| compound | system | method | remark | result |
|---|---|---|---|---|
| P2 adsorbed on Al/Sc-terminated Al3Sc(111) | - | rev-vdW-DF2 | - | shortest bond from adsorbate P to surface Al 2.42 Å; shortest bond from adsorbate P to surface Sc 2.64 Å; P-P bond length within the adsorbate 2.29 Å |
| PH adsorbed on the Al-terminated RuAl(100) surface | - | rev-vdW-DF2 | - | shortest bond from adsorbate P to surface Al 2.52 Å; shortest bond from adsorbate P to surface Ru 2.66 Å; shortest bond from adsorbate H to surface Al 1.94 Å; P-H bond length within the adsorbate 1.52 Å |
| P2 adsorbed on the Al/Ir-terminated IrAl(110) surface | - | rev-vdW-DF2 | an adsorbate's atoms are at most weakly bonded to each other | shortest bond from adsorbate P to surface Al 2.38 Å; shortest bond from adsorbate P to surface Ir 2.42 Å; P-P bond length within the adsorbate 2.72 Å |
| P(CH3)3 adsorbed on Al-terminated θ-CuAl2(001) precovered with 10.9 Al per nm² | in-plane cell area 1.46 nm² | rev-vdW-DF2 | - | shortest bond from adsorbate P to surface Al 2.43 Å; longest C-P bond length within the adsorbate 1.83 Å |